{"formula": "Rh4Sn3As", "sg": "Pm", "case": "Pt dopant on a Rh site (Pt_Rh) (next to 1 As, 2 Rh and 5 Sn), 1 in 16", "xc": "AM05", "near-Fermi-level density of states (DOS, window half-width ≈ 0.4 eV) [states/eV per atom]": 0.414}
{"formula": "YCu4Zn2", "sg": "I4/mmm", "case": "neutral Cu monovacancy (V_Cu), 28-atom cell", "xc": "DFT-HSE06", "near-Fermi-level density of states (DOS, window half-width ≈ 0.4 eV) [states/eV per atom]": 0.360}